Simulation summary

When the (001) surface of FeIr2Mn3 (Imma) is calculated with DFT-r2SCAN, the surface formation energy is 2.18 J m⁻². We ran DFT-r2SCAN on the (11-2) surface of CrGe2TiVZr (P21/m) and found that its surface formation energy is 1.88 J m⁻². When the (101) surface of C2Co3Cr6NiSi2 (Pmm2) is calculated with DFT-r2SCAN, the surface formation energy is 2.23 J m⁻². When the (210) surface of TiW (Fd-3m) is calculated with r2SCAN+rVV10, the surface formation energy is 2.98 J m⁻².